Simulation summary

| Formula | Theory | Total magnetic moment per atom [μB/atom] |
|---|---|---|
| antiperovskite Ti3InC | r2SCAN | 0.00 |